When Cs2FeBrF6 (I4/mmm, tetragonal) (uniaxially strained by -2.4% along [110]) is calculated with HSE06, the volume is 20.3 Å³/atom.